Simulation summary

When Ca2LaBiO6 (calcium lanthanum bismuth oxide) (#14) is calculated with r2SCAN meta-GGA (remark: has imaginary modes), the most imaginary phonon frequency is -69 cm-1, the highest phonon frequency is 643 cm-1 and the highest longitudinal phonon frequency at gamma is 637 cm-1.

We ran r2SCAN meta-GGA on strontium metaniobate (#55) (remark: has imaginary modes) and found that its most imaginary phonon frequency is -76 cm-1, its highest phonon frequency is 904 cm-1 and its highest longitudinal phonon frequency at gamma is 875 cm-1.

When FeInCrF6 (iron indium chromium fluoride) (#5) is calculated with r2SCAN+U (remark: has imaginary modes), the most imaginary phonon frequency is -90 cm-1, the highest phonon frequency is 572 cm-1 and the highest longitudinal phonon frequency at gamma is 568 cm-1.

We ran r2SCAN meta-GGA on NaO2S (#13) (remark: has imaginary modes) and found that its most imaginary phonon frequency is -20 cm-1, its highest phonon frequency is 1132 cm-1 and its highest longitudinal phonon frequency at gamma is 1132 cm-1.

When CaMgCo2F8 (calcium magnesium cobalt fluoride) (#65) is calculated with r2SCAN+U (remark: has imaginary modes), the most imaginary phonon frequency is -49 cm-1, the highest phonon frequency is 566 cm-1 and the highest longitudinal phonon frequency at gamma is 566 cm-1.

We ran r2SCAN+rVV10 on α-zirconium nitride iodide (#59) (remark: has imaginary modes) and found that its most imaginary phonon frequency is -9 cm-1, its highest phonon frequency is 758 cm-1 and its highest longitudinal phonon frequency at gamma is 670 cm-1.

When Ag2Mo3OSe6 (P-62m) is calculated with r2SCAN meta-GGA (remark: has imaginary modes), the most imaginary phonon frequency is -318 cm-1 and the highest phonon frequency is 313 cm-1.

When Ag7CuF12 (silver copper fluoride) (#148) is calculated with r2SCAN meta-GGA (remark: has imaginary modes), the most imaginary phonon frequency is -22 cm-1.

We ran r2SCAN+U on Sr2BiCoO6 (I4/m) (remark: has imaginary modes) and found that its most imaginary phonon frequency is -66 cm-1 and its highest phonon frequency is 673 cm-1.

When Ba2AgF6 (barium silver fluoride) (#64) is calculated with r2SCAN meta-GGA (remark: has imaginary modes), the most imaginary phonon frequency is -71 cm-1, the highest phonon frequency is 491 cm-1 and the highest longitudinal phonon frequency at gamma is 489 cm-1.

When bismuth scandium oxide (#160) is calculated with r2SCAN meta-GGA (remark: has imaginary modes), the most imaginary phonon frequency is -97 cm-1, the highest phonon frequency is 716 cm-1 and the highest longitudinal phonon frequency at gamma is 671 cm-1.

We ran r2SCAN meta-GGA on Ba3Bi2ZnO9 (barium bismuth zinc oxide) (#164) (remark: has imaginary modes) and found that its most imaginary phonon frequency is -79 cm-1.